At the r2SCAN level, chalcopyrite Ga0.5Al0.5P shows an E_f of -0.63 eV per atom.

At the r2SCAN+rVV10 level, CdSnBr4 (C2/m) shows an E_f of -0.90 eV per atom.

According to r2SCAN, a substitutionally disordered alloy of Co0.5Ru1.5MnSn (Fm-3m) has an E_f of -0.18 eV per atom.

At the r2SCAN+rVV10 level, bismuthinite (Bi2S3) (Pnma) shows an E_f of -0.45 eV per atom. Experimentally, it has a formation enthalpy of -143.1 kJ/mol (bismuthinite).

According to r2SCAN+rVV10, a substitutionally disordered alloy of Bi1.467Ga0.533Te3 (R-3m) (remark: The cell didn't keep the structure that is given, since its atoms moved up to 1.1 Å from their sites, so its values are those of a distorted form) has an E_f of -0.25 eV per atom.

According to r2SCAN+rVV10, Hf(SeO3)2 (R3) has an E_f of -1.80 eV per atom.

At the r2SCAN level, a substitutionally disordered alloy of Sc0.125Y0.875AlO3 (Pnma) shows an E_f of -3.62 eV per atom.

At the r2SCAN+rVV10 level, InGeSe (R-3m) shows an E_f of -0.43 eV per atom.

At the r2SCAN+U level, ZrVF6 (Fm-3m) shows an E_f of -3.66 eV per atom.

At the r2SCAN+rVV10 level, Ag2HgSnTe4 (I-42m) shows an E_f of -0.14 eV per atom.

According to r2SCAN+rVV10, UNBr (P4/nmm) has an E_f of -1.83 eV per atom.

According to r2SCAN+rVV10, TlOCl (Pmmn) has an E_f of -0.89 eV per atom.

According to r2SCAN, Ni3O4 (Fd-3m) has an E_f of -1.13 eV per atom.

According to r2SCAN+rVV10, C24H20N2O10Pb2 (P-1) has an E_f of -0.41 eV per atom.

At the r2SCAN+rVV10 level, a substitutionally disordered alloy of SnSe1.939O0.061 (P-3m1) shows an E_f of -0.47 eV per atom.

According to r2SCAN+rVV10, a random alloy of V0.476Ti0.524Te2 (P-3m1) has an E_f of -0.65 eV per atom.

At the r2SCAN+rVV10 level, As2Se2S (C2/m) shows an E_f of -0.12 eV per atom.

At the r2SCAN level, Ba7Fe(BO3)6 (P-1) shows an E_f of -2.85 eV per atom.

According to r2SCAN, TiCoB3 (Cmcm) has an E_f of -0.75 eV per atom.

At the r2SCAN level, V2GeC (P63/mmc) shows an E_f of -0.54 eV per atom.

At the r2SCAN level, BaCuSF (P4/nmm) shows an E_f of -2.28 eV per atom.

According to r2SCAN, Ag2FeF6 (C2/m) has an E_f of -1.85 eV per atom.

At the r2SCAN+U level, GdNiO2 (C2/m) shows an E_f of -2.39 eV per atom.

At the r2SCAN level, a random alloy of In0.117Ga0.883N (P63mc) shows an E_f of -0.57 eV per atom.

According to r2SCAN+rVV10, Re2TeSeS2 (P-1) has an E_f of -0.47 eV per atom.

At the r2SCAN level, Y2MoO6 (C2/c) shows an E_f of -3.21 eV per atom.

At the r2SCAN level, a substitutionally disordered alloy of AgIn0.233Al0.767O2 (R-3m) shows an E_f of -1.93 eV per atom.

According to r2SCAN+U+rVV10, Mo3SCl7 (P3m1) has an E_f of -1.20 eV per atom.

At the r2SCAN+rVV10 level, a substitutionally disordered alloy of ZnSnSbAs (I-42d) shows an E_f of -0.15 eV per atom.

According to r2SCAN+rVV10, IrF4 (P21/c) has an E_f of -1.56 eV per atom.

At the r2SCAN+rVV10 level, a substitutionally disordered alloy of Cu2CdSnTe1.5S2.5 (I-42m) shows an E_f of -0.39 eV per atom.

According to r2SCAN+rVV10, a substitutionally disordered alloy of SnSe1.848O0.152 (P-3m1) has an E_f of -0.51 eV per atom.